Calculations on La2YCuS5 in Pnma with r2SCAN meta-GGA yield a hole mass (along a) of 1.8 m_e, a hole mass (along b) of 2.2 m_e and a hole mass (along c) of 3.8 m_e.